DFT results

TiCo (Pm-3m), +1.5% biaxial strain in the (001) plane by PBEsol (remark: doubtful) -> magnetic moment per atom 0.34 Bohr magnetons per atom
In3As2Sb (I-4m2) by PBEsol (remark: doubtful) -> elastic stiffness c44 30.33 GPa, Poisson's ratio (Voigt–Reuss–Hill average) 0.306, estimated Vickers hardness (empirical correlation) 3.401 GPa, vL (polycrystal) 3.787 km s⁻¹, transverse acoustic velocity vT in polycrystalline form 2.001 km s⁻¹, elastic-constant Debye temperature TD 213.6 K